Computed values

compound & space group & case & functional & remark & formation energy with Fermi level in mid gap [eV] \\
\hline
hexagonal AlLa3MgS7 & P6_3, hexagonal & magnesium-on-aluminum antisite (Mg_Al), at the chemical potential limit most favorable to the defect & r2SCAN with HSE06 band edges & further charges may be stable & 0.39 \\
hexagonal CuSbSr & P6_3/mmc, hexagonal & strontium monovacancy (V_Sr), at the chemical potential limit most favorable to the defect & r2SCAN+rVV10 with HSE06 band edges & - & 0.53 \\